Computed values

Calculations on HfGeN2 in P-6m2 with PBE (remark: doubtful) yield a density of states within about 0.2 eV of the Fermi level of 0.213 states/eV per atom and a mean Fermi velocity of 2.211 10⁵ m/s. Calculations on rhombohedral antimony (uniaxial strain ε = -1% along [1-100]) with LDA (VWN) (remark: doubtful) yield a density of states within about 0.2 eV of the Fermi level of 0.085 states/eV per atom. With PBE, we obtain for intermetallic TiAl2 in P-3m1 a density of states within about 0.2 eV of the Fermi level of 0.955 states/eV per atom and a mean Fermi velocity of 3.818 10⁵ m/s. Calculations on intermetallic YGa2 in P6/mmm with LDA yield a density of states within about 0.2 eV of the Fermi level of 0.436 states/eV per atom and a mean Fermi velocity of 6.051 10⁵ m/s. With RPBE, we obtain for zinc-blende Sn0.5Ge0.5 ((001)-plane biaxial strain: -0.8%) a density of states within about 0.2 eV of the Fermi level of 0.023 states/eV per atom. With PBEsol, we obtain for AlTiCN in R3m a density of states within about 0.2 eV of the Fermi level of 0.080 states/eV per atom, a shear modulus (Hill average) of 165.6 GPa, a Young's modulus (Hill average) of 406.6 GPa, an elastic constant C11 of 512.3 GPa, an elastic constant C12 of 131.2 GPa and an elastic constant C13 of 108.9 GPa. Calculations on Rh2P in Fm-3m with PBEsol yield a density of states within about 0.2 eV of the Fermi level of 0.310 states/eV per atom, a mean Fermi velocity of 8.758 10⁵ m/s, a shear modulus (Hill average) of 96.23 GPa, a Young's modulus (Hill average) of 256.5 GPa, an elastic constant C11 of 526.5 GPa and an elastic constant C12 of 120.8 GPa. Calculations on silver gold germanide (Ag2AuGe) in F-43m with PBEsol yield a density of states within about 0.2 eV of the Fermi level of 0.189 states/eV per atom, a mean Fermi velocity of 10.58 10⁵ m/s, an elastic constant C11 of 115.7 GPa, an elastic constant C12 of 117.6 GPa and an elastic constant C44 of 35.29 GPa. With LDA, we obtain for Hf3ZrN4 in Pm-3m (on the lattice of Hf3TiN4) a density of states within about 0.2 eV of the Fermi level of 0.294 states/eV per atom. With r2SCAN+D3(BJ), we obtain for TiNbCP in P4/mmm a density of states within about 0.2 eV of the Fermi level of 0.476 states/eV per atom, a mean Fermi velocity of 6.258 10⁵ m/s, a shear modulus (Hill average) of 137.5 GPa, a Young's modulus (Hill average) of 339.4 GPa, an elastic constant C11 of 404.9 GPa and an elastic constant C13 of 72.71 GPa. With PBEsol, we obtain for MoPt in Pmma (remark: doubtful: the average over energy may be far from the value at the Fermi level itself, and can even change the other way) a density of states within about 0.2 eV of the Fermi level of 0.711 states/eV per atom. Calculations on Ru2Si in P-62m with PBEsol yield a density of states within about 0.2 eV of the Fermi level of 0.741 states/eV per atom, a shear modulus (Hill average) of 110.0 GPa, a Young's modulus (Hill average) of 290.7 GPa, an elastic constant C11 of 402.4 GPa, an elastic constant C12 of 255.7 GPa and an elastic constant C13 of 182.9 GPa.